First-principles data

monoclinic MgCu4O3 [P21/m, no. 11] by DFT (r2SCAN) -> largest atomic magnetic moment 0.57 μ_B, saturation magnetic polarisation Js 0.00 T, magnitude of the spin polarisation of the Fermi-level density of states 0.00 %, energy gain of the FM state over the most stable alternative spin configuration -110 meV per magnetic atom
orthorhombic TiPd2TlO5 [Cmmm, no. 65] by DFT (r2SCAN) -> crystal density 7.82 g cm⁻³, energy relative to competing phases 117 meV atom⁻¹, cohesive energy 4.73 eV/atom, density of states at the Fermi level 0.15 per eV per atom